Computed values

| Formula | System | Functional | Remark | ¹⁷O quadrupole coupling constant (C_Q) [MHz] |
|---|---|---|---|---|
| amorphous InGaZnO$_4$ cooled from the melt at 3 K/ps | O atom (bonded to 1 Ga and 3 Zn; 2.84 Å from the defect) at an O vacancy holding one H (charge -1; as H on metal; the missing O was bonded to 1 Ga and 3 Zn; nearest metals Zn at 2.0 Å, Ga at 2.0 Å, In at 2.1 Å, Zn at 2.8 Å and Ga at 2.9 Å) | LAK on r2SCAN geometries | such values missed their lab check; a learned potential made the glass; metals trap two of the electrons, and in HSE06 such forms are almost never as stable as charge +1 | -2.08 |